Simulation summary

DFT-PBEsol gives CuAu-ordered Ga2PAs (P-4m2) (+2% biaxial strain in the (001) plane) (remark: doubtful: the k-mesh, or the interpolation on it, may be too coarse) a mean electronic relative permittivity of 12.81.
r2SCAN+D3(BJ) gives C46H44N6Se2 (P-1) (remark: doubtful) a mean electronic relative permittivity of 4.975 and a long-wavelength refractive index (mean over directions) of 2.230.
AK13 predicts that Mg3Al2Se6 (R3) has a mean electronic relative permittivity of 4.016, a long-wavelength refractive index (mean over directions) of 2.004 and a birefringence (extraordinary less ordinary index) of 0.002.
DFT-PBEsol predicts that LiIBr2 (R-3m) (remark: doubtful) has a mean electronic relative permittivity of 5.133 and a long-wavelength refractive index (mean over directions) of 2.265.
N12 predicts that BeTiIrAl (F-43m) (remark: doubtful) has a mean electronic relative permittivity of 24.11 and a long-wavelength refractive index (mean over directions) of 4.911.
DFT-PBEsol predicts that Mg2CdZnO4 (P3m1) (+2.4% biaxial strain in the (0001) plane, other dimensions held) (remark: doubtful) has a mean electronic relative permittivity of 4.515 and a long-wavelength refractive index (mean over directions) of 2.125.
DFT-PBEsol gives CdSr2O3 (C2/m) a mean electronic relative permittivity of 4.568 and a long-wavelength refractive index (mean over directions) of 2.137.
DFT (LDA) predicts that Li2HfF6 (P-31m) has a mean electronic relative permittivity of 2.328, a long-wavelength refractive index (mean over directions) of 1.526 and a birefringence (extraordinary less ordinary index) of 0.009.
N12 predicts that PdTeO3 (P21/m) (remark: doubtful) has a mean electronic relative permittivity of 6.601 and a long-wavelength refractive index (mean over directions) of 2.569.
N12 gives sodium hydroselenide (P4mm) a mean electronic relative permittivity of 2.927, an onset of strong absorption (10 per μm) of 3.925 eV, a reflectance at 589 nm of 10.57 %, a refractive index at 589 nm of 1.963, an extinction coefficient at 589 nm of 0.009 and a refractive index at 193 nm of 1.816.
DFT-PBEsol gives NaBaHgBi (F-43m) (remark: doubtful) a mean electronic relative permittivity of 25.25 and a long-wavelength refractive index (mean over directions) of 5.025.
DFT-PBEsol predicts that LiAgIn2Se4 (I-4) (remark: doubtful) has a mean electronic relative permittivity of 7.844 and a long-wavelength refractive index (mean over directions) of 2.801.
DFT-PBEsol predicts that LuZnPO (R-3m) (remark: doubtful) has a mean electronic relative permittivity of 8.963 and a long-wavelength refractive index (mean over directions) of 2.994.
DFT-PBEsol predicts that MgCd3Zn2Te6 (P3m1) (remark: doubtful) has a mean electronic relative permittivity of 8.253 and a long-wavelength refractive index (mean over directions) of 2.873.
DFT-PBEsol gives ordered Zr0.5Ti0.5NiSi (P-4m2) (remark: doubtful) a mean electronic relative permittivity of 21.49 and a long-wavelength refractive index (mean over directions) of 4.636.
When unstrained SrTiO3 (cubic perovskite, Pm-3m) is measured, the refractive index is 2.38 (at 633 nm, 298 K). When unstrained SrTiO3 (perovskite, Pm-3m) is measured, the electronic permittivity is 5.2. When unstrained SrTiO3 (phase not stated) is measured, the size of the birefringence is 0.0024 (single crystal, fully 18O-substituted, approximate low-temperature maximum, under 1.40 kV/cm along [110], rotating analyzer). DFT-PBEsol gives cubic SrTiO3 (Pm-3m) (-1.2% biaxial strain in the (111) plane) a mean electronic relative permittivity of 6.287, a long-wavelength refractive index (mean over directions) of 2.507 and a birefringence (extraordinary less ordinary index) of 0.012.
Experimentally, RbF (Fm-3m) has an electronic permittivity of 1.93 (square of refractive index) and a refractive index of 1.398 (NaCl type, at 589 nm, 291 K). DFT-PBEsol gives rock-salt RbF (Fm-3m) a mean electronic relative permittivity of 2.142, a long-wavelength refractive index (mean over directions) of 1.464 and a birefringence (extraordinary less ordinary index) of 0.000.
DFT-PBEsol predicts that CsNa2AsSe4 (I-42m) (remark: doubtful) has a mean electronic relative permittivity of 4.734 and a long-wavelength refractive index (mean over directions) of 2.176.
DFT-PBEsol gives BaSiTe3 (C2/m) (remark: doubtful) a mean electronic relative permittivity of 10.02 and a long-wavelength refractive index (mean over directions) of 3.165.
r2SCAN+D3(BJ)-ATM predicts that cesium hexaiodotitanate (Fm-3m) (remark: doubtful) has a mean electronic relative permittivity of 4.912 and a long-wavelength refractive index (mean over directions) of 2.216.
Measurements on KTa0.5Nb0.5O3 (alloy) find a refractive index of 2.275 (film, at 488 nm). r2SCAN+D3(BJ)-ATM gives ordered KTa0.5Nb0.5O3 (Cm) a mean electronic relative permittivity of 4.887 and a long-wavelength refractive index (mean over directions) of 2.211.
DFT-PBEsol gives Ca2NiPtO6 (P-3m1) (remark: doubtful) a mean electronic relative permittivity of 6.382 and a long-wavelength refractive index (mean over directions) of 2.526.
HLE16 gives Bi6TeO12 (R-3) a mean electronic relative permittivity of 5.051, a long-wavelength refractive index (mean over directions) of 2.248 and a birefringence (extraordinary less ordinary index) of 0.142.
DFT-PBEsol gives Ag2ClI (P3m1) (remark: doubtful) a mean electronic relative permittivity of 4.984 and a long-wavelength refractive index (mean over directions) of 2.232.